[r²SCAN] CsIrGe (P63/mmc), (0001) surface, another cut: surface energy = 0.68 J/m^2
[r2SCAN+rVV10] Na₃ErCl₆ (P3̄1c, #163): formation energy = -2.37 eV per atom
[r2SCAN+rVV10] La₂YRh₂ (R3̄, #148), (101̄1) surface: vacuum work function = 2.93 eV
[r2SCAN+rVV10] SrHgP₂S₆ (P312, #149): crystal density = 3.62 g/cm3, energy relative to competing phases = 92 meV atom⁻¹, cohesive energy = 3.54 eV per atom
[r²SCAN] Rb₂NaNO₄ (P2₁/m, #11): volume = 14.9 A^3/atom
[HSE06+D3] CuGaI₄ (I4̄, #82): formation energy = -0.48 eV per atom
[r²SCAN] Li₂MgPb (Fm3̄m, #225), (331) surface: vacuum work function = 3.51 eV
[GGA-PBE] LaRh (P6₃/mmc, #194), (101̄1) surface: vacuum work function = 3.19 eV
[r²SCAN] CuScSe₂ (P3m1, #156): volume = 20.9 A^3/atom
[GGA-PBE] hydrogen dissolved in Rh alloyed with 2500 ppm Ir at 150 °C under +1.5 GPa (remark: positive pressure is hydrostatic tension): migration energy = 0.468 eV, trap binding energy = -0.0124 eV
[r²SCAN] Ba₂RhAg (Amm2, #38): volume = 31.7 A^3/atom
[r2SCAN+rVV10] AcAlN₂ (P3₁21, #152), (101̄1) surface (remark: may be polar): surface energy = 2.03 J/m^2